crystal; symmetry; case; theory; remark; result
LaNi4Si; Cmmm; r2SCAN structure, axes c < a < b; r²SCAN; -; Sharvin conductance per unit area through the (111) plane 0.590 ×10¹⁵ S/m²
Ca5Cu2Cd; I4/mcm, no. 140; r2SCAN-optimized geometry; HSE06; -; "Sharvin conductance per unit area through the (001) plane 0.327 ×10¹⁵ S/m²; Sharvin conductance per unit area through the (100) plane 0.389 ×10¹⁵ S/m²; Sharvin conductance per unit area through the (110) plane 0.386 ×10¹⁵ S/m²; Sharvin conductance per unit area through the (101) plane 0.375 ×10¹⁵ S/m²; Sharvin conductance per unit area through the (111) plane 0.384 ×10¹⁵ S/m²"
Os2Al3; I4/mmm; r2SCAN structure; LAK; -; "Sharvin conductance per unit area through the (001) plane 0.229 ×10¹⁵ S/m²; Sharvin conductance per unit area through the (100) plane 0.535 ×10¹⁵ S/m²; Sharvin conductance per unit area through the (110) plane 0.555 ×10¹⁵ S/m²; Sharvin conductance per unit area through the (101) plane 0.526 ×10¹⁵ S/m²; Sharvin conductance per unit area through the (111) plane 0.551 ×10¹⁵ S/m²"
TiNiAs; Pnma, no. 62; DFT-r2SCAN optimised structure, b0 < a0 < c0; HSE06; -; "Sharvin conductance per unit area through the (001) plane 0.308 ×10¹⁵ S/m²; Sharvin conductance per unit area through the (100) plane 0.374 ×10¹⁵ S/m²; Sharvin conductance per unit area through the (010) plane 0.296 ×10¹⁵ S/m²; Sharvin conductance per unit area through the (110) plane 0.315 ×10¹⁵ S/m²; Sharvin conductance per unit area through the (101) plane 0.363 ×10¹⁵ S/m²; Sharvin conductance per unit area through the (011) plane 0.294 ×10¹⁵ S/m²"
Lu5Sn3; P6_3/mcm, no. 193; r2SCAN-optimized geometry; HSE06; -; "Sharvin conductance per unit area through the (0001) plane 0.217 ×10¹⁵ S/m²; Sharvin conductance per unit area through the (10-10) plane 0.173 ×10¹⁵ S/m²; Sharvin conductance per unit area through the (11-20) plane 0.175 ×10¹⁵ S/m²; Sharvin conductance per unit area through the (10-11) plane 0.205 ×10¹⁵ S/m²"
beta-ZrSi; Cmcm, no. 63; -; RPBE; not checked against measurements; "Sharvin conductance per unit area through the (111) plane 0.305 ×10¹⁵ S/m²; orientation-averaged ballistic conductance per unit area 0.315 ×10¹⁵ S/m²"
Li2PdIn; F-43m, no. 216; -; r²SCAN; not checked against measurements; "Sharvin conductance per unit area through the (001) plane 0.849 ×10¹⁵ S/m²; Sharvin conductance per unit area through the (110) plane 0.809 ×10¹⁵ S/m²; Sharvin conductance per unit area through the (111) plane 0.831 ×10¹⁵ S/m²; orientation-averaged ballistic conductance per unit area 0.828 ×10¹⁵ S/m²"
LiRuIn2; Fm-3m, no. 225; r2SCAN-optimized geometry; r2SCAN with spin–orbit coupling; -; "Sharvin conductance per unit area through the (001) plane 0.754 ×10¹⁵ S/m²; Sharvin conductance per unit area through the (110) plane 0.746 ×10¹⁵ S/m²; Sharvin conductance per unit area through the (111) plane 0.735 ×10¹⁵ S/m²"
Na2In; C222_1, no. 20; after r2SCAN structural relaxation, unit cell with a < c < b; r2SCAN with spin–orbit coupling; its Fermi surface is small, so slight doping could change this greatly; "Sharvin conductance per unit area through the (001) plane 0.0257 ×10¹⁵ S/m²; Sharvin conductance per unit area through the (100) plane 0.0255 ×10¹⁵ S/m²; Sharvin conductance per unit area through the (010) plane 0.0206 ×10¹⁵ S/m²; Sharvin conductance per unit area through the (110) plane 0.0242 ×10¹⁵ S/m²; Sharvin conductance per unit area through the (101) plane 0.0259 ×10¹⁵ S/m²; Sharvin conductance per unit area through the (011) plane 0.0253 ×10¹⁵ S/m²"
ScPdGe; P-62m, no. 189; r2SCAN-optimized geometry; HSE06; -; "Sharvin conductance per unit area through the (0001) plane 0.599 ×10¹⁵ S/m²; Sharvin conductance per unit area through the (10-10) plane 0.427 ×10¹⁵ S/m²; Sharvin conductance per unit area through the (11-20) plane 0.428 ×10¹⁵ S/m²; Sharvin conductance per unit area through the (10-11) plane 0.594 ×10¹⁵ S/m²"
LuNi2B2C; I4/mmm, no. 139; r2SCAN-optimized geometry; LAK; -; "Sharvin conductance per unit area through the (001) plane 0.727 ×10¹⁵ S/m²; Sharvin conductance per unit area through the (100) plane 0.729 ×10¹⁵ S/m²; Sharvin conductance per unit area through the (110) plane 0.794 ×10¹⁵ S/m²; Sharvin conductance per unit area through the (101) plane 0.744 ×10¹⁵ S/m²; Sharvin conductance per unit area through the (111) plane 0.788 ×10¹⁵ S/m²"
D022 NbPd3; -; r2SCAN-optimized geometry; LAK; -; "Sharvin conductance per unit area through the (001) plane 0.440 ×10¹⁵ S/m²; Sharvin conductance per unit area through the (100) plane 0.599 ×10¹⁵ S/m²; Sharvin conductance per unit area through the (110) plane 0.644 ×10¹⁵ S/m²; Sharvin conductance per unit area through the (101) plane 0.570 ×10¹⁵ S/m²; Sharvin conductance per unit area through the (111) plane 0.623 ×10¹⁵ S/m²"
Sc3MgRu2; P4/mmm, no. 123; -; HSE06; not checked against measurements; "Sharvin conductance per unit area through the (001) plane 0.555 ×10¹⁵ S/m²; Sharvin conductance per unit area through the (100) plane 0.521 ×10¹⁵ S/m²; Sharvin conductance per unit area through the (110) plane 0.591 ×10¹⁵ S/m²; Sharvin conductance per unit area through the (101) plane 0.566 ×10¹⁵ S/m²; Sharvin conductance per unit area through the (111) plane 0.603 ×10¹⁵ S/m²; orientation-averaged ballistic conductance per unit area 0.602 ×10¹⁵ S/m²"
LuIrSi; Pnma, no. 62; DFT-r2SCAN optimised structure, b0 < a0 < c0; PBEsol; -; "Sharvin conductance per unit area through the (001) plane 0.234 ×10¹⁵ S/m²; Sharvin conductance per unit area through the (100) plane 0.210 ×10¹⁵ S/m²; Sharvin conductance per unit area through the (010) plane 0.288 ×10¹⁵ S/m²; Sharvin conductance per unit area through the (110) plane 0.270 ×10¹⁵ S/m²; Sharvin conductance per unit area through the (101) plane 0.231 ×10¹⁵ S/m²; Sharvin conductance per unit area through the (011) plane 0.295 ×10¹⁵ S/m²"
HfNiGe; Pnma; r2SCAN structure, axes b < a < c; r²SCAN; -; Sharvin conductance per unit area through the (111) plane 0.0711 ×10¹⁵ S/m²
NaPd3H2; Cmmm; r2SCAN structure, axes c < a < b; r²SCAN; -; Sharvin conductance per unit area through the (111) plane 0.571 ×10¹⁵ S/m²